Calculated properties

When TiSi4C5 (R3m) is calculated with HSE06, the calculated smallest direct gap is 1.995 eV.
We ran PBEsol on LaY2RhPd2Al3 (Amm2) and found that its reflectance at 589 nm is 54.09 %, its refractive index at 589 nm is 2.536, its extinction coefficient at 589 nm is 3.097, its refractive index at 193 nm is 1.096 and its extinction coefficient at 193 nm is 1.827.
We ran r2SCAN on Au3In (Pmmn) and found that its density of states within about 0.2 eV of the Fermi level is 0.297 states/eV per atom.
When VIrRhCo (Pmmm) (under 8 GPa) is calculated with AM05, the density of states within about 0.2 eV of the Fermi level is 0.594 states/eV per atom and the mean Fermi velocity is 4.241 10⁵ m/s.
When Ti2IrRhCo2Al2 (P-4m2) is calculated with PBEsol, the formation energy is -0.81 eV/atom.
We ran PBEsol on WAu5 (P-62m) (+2.4% biaxial strain in the (0001) plane, other dimensions held) and found that its density of states within about 0.2 eV of the Fermi level is 0.594 states/eV per atom, its energy relative to the unstrained cell is 25.02 meV/atom and its mean in-plane stress, positive in tension is 9.307 GPa.
We ran MS0 on Sc3GaSe3S3 (R3) and found that its hole mass (harmonic mean over directions) is 0.570 m_e.
We ran r2SCAN on HfTaNb2Ni4Si8 (I4mm) (spins ferromagnetic) (remark: doubtful: it includes the strain energy of another functional's geometry) and found that its formation energy is -0.57 eV/atom.
When NbW5Mo (Fmm2) is calculated with r²SCAN+SOC, the density of states within about 0.2 eV of the Fermi level is 0.393 states/eV per atom.
We ran PBEsol on BaVF6 (R-3) and found that its net magnetic moment is 0.12 μB/atom.
We ran PET-OMat-S (machine-learned potential) on PbCuTiH6 (F-43m) (remark: without LO-TO splitting) and found that its highest zone-center phonon frequency is 1421 cm-1.
We ran PET-OMat-S (machine-learned potential) on Ti3Pb5 (Pmmm) and found that its bulk modulus is 60 GPa.